anatase TiO2:In,Mo (2 In and 1 Mo at Ti sites, 8-formula-unit cell), lowest-energy configuration found, zero stress, space group P1, axes of the ideal anatase cell with a ≤ b
functional: r2SCAN+rVV10
remark: not checked against measurements; includes local shifts around the defects
mean Ti polar displacement along the a axis: 0.016 angstrom
mean Ti polar displacement along the b axis: 0.058 angstrom
average Ti polar off-centering along c: 0.049 angstrom

anatase TiO2 with 3 Te for Ti in 8 formula units, one quasi-random cell, stress-free, space group P1, the ideal anatase cell's axes a ≤ b
functional: r2SCAN+rVV10
remark: not checked against measurements; the anatase cell is partly reconstructed; includes local shifts around the defects
mean Ti polar displacement along the a axis: 0.042 angstrom
mean Ti polar displacement along the b axis: 0.014 angstrom
average Ti polar off-centering along c: 0.018 angstrom

SrTiO3 (perovskite, 4 f.u.) with Gd-for-Sr substitution (×2) and Sr vacancy (×1), lowest-energy configuration found, zero stress, space group Pm, pseudocubic axes with a ≤ b ≤ c
functional: LDA
remark: not checked against measurements; omits the quantum motion that keeps real SrTiO3 non-polar; includes local shifts around the defects
mean Ti polar displacement along the a axis: 0.037 angstrom
mean Ti polar displacement along the b axis: 0.121 angstrom
average Ti polar off-centering along c: 0.000 angstrom

anatase TiO2:Al,H (2 Al replacing Ti, 2 interstitial H, 8-formula-unit cell), lowest-energy configuration found, zero stress, space group P21, axes of the ideal anatase cell with a ≤ b
functional: r2SCAN+rVV10
remark: not checked against measurements; includes local shifts around the defects
mean Ti polar displacement along the a axis: 0.024 angstrom
mean Ti polar displacement along the b axis: 0.024 angstrom
average Ti polar off-centering along c: 0.000 angstrom
ionic polarization calculated from formal charges: 0.3 μC cm⁻²